With dielectric-dependent range-separated hybrid r2SCAN, we obtain for the adjacent V_Mo + H_ads pair (substitutional vanadium plus adatom) in freestanding 1L-MoS₂ (2H) a most stable charge with Fermi level in mid gap of 0.00 e, a highest stable charge of 1 e and a lowest stable charge of -1 e.